Simulation summary

Compound, Space group, System, Functional, Remark, Empty surface state depth below EC [eV], Isotropic part of the surface stress tensor (positive for tension) [N/m]
Ca2HfSnN4, P2/m, "(111) surface plane, terminated by 2 N over Ca2HfSn", r2SCAN, -, 0.15, 2.8
NiB4O7, Cmcm, "(010) surface, ending in O over 2 B (out of B2O4), Ni, 4 O (out of B2O4) and 2 O", r2SCAN+U, -, 1.93, 1.3
La2MgO4, Cmce, "(111) surface plane, terminated by O over La, La, O and O", r2SCAN, -, 0.59, -0.6
AgHfO(PO4), C2/c, "(110) surface plane, terminated by Ag (out of AgP) over O, P (out of AgP) and O", r2SCAN, -, 0.13, 2.3
MgBe2N2, P-3m1, "(0001) surface, ending in Be over N", r2SCAN, -, 1.24, 4.8
B2AsP, I-42d, "(001) surface plane, terminated by a half-occupied layer of B over AsP", r2SCAN, -, 0.73, 2.2
Ni3(BO3)2, Pnnm, "(011) surface plane, terminated by O over NiO", r2SCAN+U, -, 0.57, 0.4
Ba4InNbO8, Cmmm, "(111) surface plane, terminated by O over 2 Ba", r2SCAN, -, 0.53, 0.6
antifluorite Rb2O, Fm-3m, "(111) surface, ending in Rb over O", r2SCAN+rVV10, "The ionisation energy lies outside the usual range, so it may be wrong", 0.92, 1.1
C2H4O6P2Sn2, P2_1/c, "(010) surface plane, terminated by O over O and Sn", r2SCAN+rVV10, -, 0.24, -0.3
KNaPrNbO5, P4/nmm, "(100) surface plane, terminated by 2 O over KNaPrNbO", r2SCAN, 4f levels left out, 0.36, -0.5
BaAu2Se2, I4_1/amd, "(001) surface plane, terminated by a half-occupied layer of Au over Se", r2SCAN+rVV10, -, 0.56, 0.2
double perovskite NiMnSc2O6, -, "(010) surface plane, terminated by O over O and Sc", r2SCAN+U, -, 0.70, 1.0
MgSnSb2, I-42d, "(110) surface plane, terminated by MgSnSb2 over MgSnSb2", r2SCAN+rVV10, -, 0.26, 0.5
PdAs2O6, P-31m, "(0001) surface plane, terminated by a half-occupied layer of Pd over 3 O", r2SCAN, -, 1.06, -1.2
Bi(HSeO3)(SeO3), Cmc2_1, "(100) surface plane, terminated by 2 O over BiHSe2O2", r2SCAN+rVV10, -, 0.25, 0.3
Ni(OH)2, P-3m1, "(01-13) surface plane, terminated by H (out of NiH2) over O, NiH (out of NiH2) and O", r2SCAN+U+rVV10, -, 0.48, 0.4
chalcopyrite BeSnAs2, I-42d, "(001) surface plane, terminated by a half-occupied layer of As over BeSn", r2SCAN, -, 0.47, 0.9
LaF3, P63/mmc, "(0001) surface, ending in F over LaF", r2SCAN, -, 0.16, 1.9
β′-MoO3, P2_1/c, "(010) surface plane, terminated by 2 O over Mo2O3", r2SCAN, -, 0.20, 1.2
C5H10CuO6, P2_1, "(10-1) surface plane, terminated by H (out of H3O4) over H2O4 (out of H3O4) and H", r2SCAN+rVV10, -, 0.27, 0.4
EuDyCuS3, Pnma, "(001) surface plane, terminated by a half-occupied layer of Eu over S", r2SCAN, 4f levels left out, 0.11, -0.7
marcasite FeS2, -, "(010) surface plane, terminated by S over Fe", r2SCAN, -, 0.78, 0.7
InAsS3, Pnma, "(101) surface, ending in As over S and S", r2SCAN+rVV10, -, 0.58, 0.4
La2NiO4, Cmce, "(110) surface, ending in half a plane of Ni over La", r2SCAN+U, -, 0.60, 0.1
Ba5Ti2N6, P-1, "(100) surface, ending in Ba over Ba", r2SCAN, -, 0.82, 1.3
Cs6GaSb3, P2_1/m, "(001) surface plane, terminated by Cs over Cs and Sb", r2SCAN+rVV10, -, 0.49, 0.5
BiMnGaO5, Pbam, "(001) surface plane, terminated by a half-occupied layer of Bi2O2 over MnO2", r2SCAN+U, -, 0.30, 1.2
Na2Cu2Si4O11, P-1, "(001) surface plane, terminated by O over Cu", r2SCAN, -, 0.95, 1.5
CdGa4P4S, R3m, "(11-20) surface plane, terminated by CdGa4P4S over CdGa4P4S", r2SCAN, -, 0.40, 0.6
MnZr(BO3)2, R-3, "(0001) surface, ending in half a plane of Mn over BO3", r2SCAN+U, -, 0.68, -3.1
CuAlTeS, Cc, "(010) surface, ending in Cu over TeS", r2SCAN, -, 0.59, 0.3